Simulation summary

CsKAgF<sub>5</sub> (space group Pmmm); rVV10 (remark: doubtful: it includes the strain energy of another functional's geometry); ΔH<sub>f</sub> -2.07 eV per atom
W<sub>3</sub>Fe<sub>5</sub> (space group P4/mmm); r2SCAN+rVV10 (remark: doubtful: it includes the strain energy of another functional's geometry); ΔH<sub>f</sub> 0.15 eV per atom
ordered CaTe<sub>0.25</sub>Se<sub>0.75</sub> (space group R-3m); optB88-vdW; ΔH<sub>f</sub> -2.08 eV per atom
Ta2NiAl3 (space group P63/mmc); mBEEF; ΔH<sub>f</sub> -0.50 eV per atom
Pb<sub>2</sub>CdTeO<sub>6</sub> (space group Fm-3m); mBEEF; ΔH<sub>f</sub> -1.21 eV per atom
CsRbLi<sub>2</sub>BrCl<sub>3</sub> (space group Cm); rSCAN (remark: doubtful: it includes the strain energy of another functional's geometry); ΔH<sub>f</sub> -2.08 eV per atom
delta-Pd2Al3 (space group P-3m1); RPA@r2SCAN; ΔH<sub>f</sub> -0.81 eV per atom
Pd4Sn (space group Cmmm); r2SCAN+rVV10; ΔH<sub>f</sub> -0.28 eV per atom
mercury(II) selenide (space group P4<sub>2</sub>/mnm); PET-OMat-S (machine-learned potential); ΔH<sub>f</sub> -0.17 eV per atom [experiment: HgSe (F-43m): formation enthalpy -43.3 kJ/mol]
Cs<sub>2</sub>PtF<sub>4</sub>Cl<sub>2</sub> (space group I4/mmm); DFT (r2SCAN); ΔH<sub>f</sub> -2.10 eV per atom
PdCu<sub>2</sub>Sn<sub>4</sub> (space group R-3m); SevenNet-0 (machine-learned potential); ΔH<sub>f</sub> -0.15 eV per atom
CdHg3Se3Te (space group R3m); vdW-DF3-opt1; ΔH<sub>f</sub> -0.21 eV per atom